Simulation summary

Task: estimate the DFT (r2SCAN) result for P on In's site next to S on P's site in zinc-blende InP [F-43m] (charge +1, C3v symmetry, local vibrational mode: the 6th highest of 6 found about its light atoms, 2-fold degenerate, in a phonon gap) (remark: its lab check passed, but had no case like this; further local modes may be missing).
Answer: ω_harm 185 cm-1

Q: What does r²SCAN ΔSCF on HSE06+D3(BJ) geometries give for a Hf atom (bonded to 6 O at 1.92 to 2.39 Å; 2.5 Å from the defect's centre; 6.1 Å into the amorphous HfO2 from the interface) at an O vacancy (charge +2; 4.2 Å into the amorphous HfO2 from the interface) in a stack of a-HfO₂/ML-MoS₂ (remark: atoms' shifts narrowly missed their lab check; one small model of the interface; the frozen core made Hf's shifts 21% too large in test molecules)?
A: The Hf 4f BE shift (reference: mean peak position inside the amorphous HfO₂, defect absent) is 0.44 eV.

Q: What does r²SCAN on r²SCAN+rVV10 geometries give for an Al atom (in C2H6Al; bonded to 2 C, and to 2 S of the surface) of the adsorbed product of the step S-H* + AlMe3 → S-AlMe2* + CH4 on (SH + H)/Ge(100)-(2×1) (one pair per dimer, all SH on one side of the row) (surface coverage 0.78 nm⁻²) (remark: the product may have lower forms)?
A: The initial-state Bader charge of Al (no core hole) is 2.26 e, the Q_Bader of Al (final state, incl. core-hole charge) is 2.18 e and the change in adsorbate Bader electron population from the ground state to the core-hole state (overestimates electron transfer) is 0.55.

Q: What does optB88-vdW on rev-vdW-DF2 geometries give for an ordered monolayer of the thiol C11H25NS (R-SH → RS* + H*, R = 11-aminoundecyl, H* on a surface anion) on pristine (10-10) face of AlN (2-molecule cell, 4.32 molecules/nm²) (remark: this kind of calculation missed its lab check; such changes were mostly too negative)?
A: The work function change upon coating (vacuum level shift, no band bending) is -0.57 eV.